Calculated properties

crystal	space group	functional	calculated electronic band gap [eV]
LuCu₂GaS₄	#82	HSE06	2.64